Simulation summary

Formula & Functional & Remark & Barrier to pass through the sheet from where it lands [eV] \\
\hline
lone Pd atom on free-standing trigonal-prismatic (1H) monolayer MoS₂ with two O replacing the stacked S pair of one column & r²SCAN+rVV10 & not checked against measurements & 5.07 \\